* (301)-oriented Co4Pt5 surface in I4/mmm, tetragonal, Co4Pt5 termination above Co4Pt5: DFT (r2SCAN) outward displacement of the outermost Pt atoms relative to the slab centre 0.02 Å, outward displacement of the outermost Co atoms relative to the slab centre -0.12 Å
* Cu3PSe4 (copper selenophosphate) in I-42m, tetragonal, (101)-oriented surface, a half layer of Cu termination above Se and Cu: DFT (r2SCAN) outward displacement of the outermost Cu atoms relative to the slab centre -1.14 Å
* chalcopyrite CdSnP2 in I-42d, (101) surface, ending in half a plane of P over Cd, P and Sn: r2SCAN+rVV10 outward displacement of the outermost P atoms relative to the slab centre -0.38 Å
* (101)-oriented Sc2ZrZnN surface in P4/mmm, tetragonal, a half layer of ScZr termination above ScZnN: DFT (r2SCAN) outward displacement of the outermost Zr atoms relative to the slab centre -0.53 Å, outward displacement of the outermost Sc atoms relative to the slab centre -0.44 Å
* (101)-oriented tetragonal CsPb2Cl5 surface, a half layer of Cl termination above Cl and Pb: r2SCAN+rVV10 outward displacement of the outermost Cl atoms relative to the slab centre -0.01 Å
* TbZnSn in P63/mmc, (0001) surface, ending in half a plane of Tb over Sn: DFT (r2SCAN) outward displacement of the outermost Tb atoms relative to the slab centre -0.46 Å
* (10-13)-oriented Hf2Ti3N4 surface in P-3m1, trigonal, Ti termination above HfN2, Ti and HfN2: DFT (r2SCAN) outward displacement of the outermost Ti atoms relative to the slab centre -0.18 Å
* Y2CuGa2 in C2/m, (100) surface, ending in Cu over Y: DFT (r2SCAN) outward displacement of the outermost Cu atoms relative to the slab centre -0.35 Å
* (40-1)-oriented NiV2S4 surface in C2/m, monoclinic, a half layer of NiS2 termination above V: DFT (r2SCAN) outward displacement of the outermost Ni atoms relative to the slab centre -0.44 Å, outward displacement of the outermost S atoms relative to the slab centre 0.01 Å
* TiS in P63/mmc, (0001) surface, ending in half a plane of S over Ti: DFT (r2SCAN) outward displacement of the outermost S atoms relative to the slab centre -0.11 Å
* (10-10)-oriented hexagonal gadolinium trihydride surface in P-3c1, trigonal, GdH3 termination above H: DFT (r2SCAN) outward displacement of the outermost Gd atoms relative to the slab centre -0.20 Å
* (10-10)-oriented Ti2InN surface in P6_3/mmc, hexagonal, a half layer of N termination above Ti2In: DFT (r2SCAN) outward displacement of the outermost N atoms relative to the slab centre -0.23 Å
* (110)-oriented ordered Rb0.5Na3.5CoO3 surface in C2/m, monoclinic, a half layer of Rb termination above Na: r2SCAN+U outward displacement of the outermost Rb atoms relative to the slab centre -0.45 Å
* (010)-oriented LaPd surface in Cmcm, orthorhombic, La termination above Pd: DFT (r2SCAN) outward displacement of the outermost La atoms relative to the slab centre -0.03 Å
* (110)-oriented Ag2BeSnS4 surface in I-42m, tetragonal, a half layer of Ag termination above S: DFT (r2SCAN) outward displacement of the outermost Ag atoms relative to the slab centre -1.02 Å
* (100)-oriented FeB-type lanthanum monosilicide surface, La termination above Si: DFT (r2SCAN) outward displacement of the outermost La atoms relative to the slab centre -0.15 Å